Computed values

La2AgPb (Fm-3m)
functional: r2SCAN
DOS within ~0.2 eV of E$_{F}$: 1.038 states/eV per atom
⟨v$_{F}$⟩: 2.283 10⁵ m/s
G$_{H}$: 14.92 GPa
Young's modulus (Voigt–Reuss–Hill average): 40.95 GPa
elastic stiffness constant C$_{11}$: 66.16 GPa
elastic stiffness constant C$_{12}$: 47.07 GPa

MnP-type iridium monosilicide (Pnma, no. 62), +4.5% axial strain along [010] at fixed cross-section
functional: HSE06
DOS within ~0.2 eV of E$_{F}$: 0.370 states/eV per atom

Cu$_{3}$CS$_{4}$ (I$\bar{4}$2m, no. 121)
functional: LDA
DOS within ~0.2 eV of E$_{F}$: 0.632 states/eV per atom

CoTi2S4 (C2/m), at 2 GPa
functional: optB88-vdW
DOS within ~0.2 eV of E$_{F}$: 0.565 states/eV per atom